Within r²SCAN+D3(BJ), a sheet of MgSn₄ZnO₆ [Cm, No. 8] (thickness 1 layer) is found to have a mean electron effective mass of 0.89 m_e.
Nb₄Fe₂NiPtSn₄ [I-4, No. 82] was studied in r²SCAN+rVV10, where its mean electron effective mass equals 0.82 m_e.
A sheet of ordered W₀.₅Mo₀.₅Te₂ [Cmm2, No. 35] (3-layer-thick film) was studied in DFT-HSE06 (remark: doubtful), where its mean electron effective mass equals 0.39 m_e.
CsMgTlTe₂ [C2/m, No. 12] was studied in DFT-PBEsol, where its mean electron effective mass equals 0.61 m_e.
Within r²SCAN+D3(BJ)-ATM, ordered GaP₀.₄Sb₀.₆ [Imm2, No. 44] (remark: doubtful) is found to have a mean electron effective mass of 0.08 m_e.
A sheet of LaH₂Cl [R-3m, No. 166] (2-layer-thick film) was studied in r²SCAN+D4, where its mean electron effective mass equals 1.70 m_e.
Ca₂ZrSnN₄ [P2/m, No. 10] was studied in revTPSS, where its mean electron effective mass equals 0.40 m_e.
Within DFT-r2SCAN, TiSi₂C₃ [Imm2, No. 44] is found to have a mean electron effective mass of 0.38 m_e.
GaBAl₃N₅ [Cm, No. 8] was studied in DFT-r2SCAN, where its mean electron effective mass equals 0.39 m_e.
Within DFT-PBEsol, BPSe₄ [I-4, No. 82] is found to have a mean electron effective mass of 0.82 m_e.
Within TM, Ag₂In₂STe₂Se [C2, No. 5] (remark: doubtful: this method may have relaxed the cell to another structure than the given one) is found to have a mean electron effective mass of 0.11 m_e.
A sheet of Hf₂ZrS₄Se₂ [C2, No. 5] (2-layer-thick film) was studied in rVV10 (remark: doubtful), where its mean electron effective mass equals 0.45 m_e.
Within r²SCAN+rVV10, a sheet of WMoS₃Te [Pm, No. 6] (thickness 1 layer) is found to have a mean electron effective mass of 0.50 m_e.
Cu₄In₄Te₃SeS₄ [P1, No. 1] was studied in DFT-HSE06 (remark: doubtful: the gap is so narrow that the bands may be inverted), where its mean electron effective mass equals 0.09 m_e.
Within EV93, a sheet of boron monoselenide (BSe) [P-3m1, No. 164] (3-layer-thick film) is found to have a mean electron effective mass of 0.37 m_e.
Zn3STe2 [Imm2] was studied in WC, where its mean electron effective mass equals 0.11 m_e.
Within HSE06+D3, a sheet of In2TeSe [P-3m1] (2 layers) is found to have a mean electron effective mass of 0.16 m_e.
SrTl₂O₂ [R-3m, No. 166] was studied in r²SCAN+D4, where its mean electron effective mass equals 0.27 m_e.
A sheet of ScInS₃ [Cmc2₁, No. 36] (thickness 1 layer) was studied in HISS, where its mean electron effective mass equals 0.64 m_e.
CaAgAuGeS₂Se₂ [C2, No. 5] was studied in DFT-PBEsol, where its mean electron effective mass equals 0.29 m_e.
Within HISS, RbCdInCl6 [P312] is found to have a mean electron effective mass of 0.61 m_e.
Within DFT-r2SCAN, ordered Ba₀.₅Sr₀.₅Te [R3m, No. 160] is found to have a mean electron effective mass of 0.52 m_e.
Within r²SCAN+D3(BJ), Au₂SeCl₂ [P-1, No. 2] (remark: doubtful: the gap is so narrow that the bands may be inverted) is found to have a mean electron effective mass of 0.55 m_e.
Within DFT (LDA), a sheet of ordered Sb₂S₁.₅Se₁.₅ [Pmc2₁, No. 26] (thickness 1 layer) is found to have a mean electron effective mass of 0.21 m_e.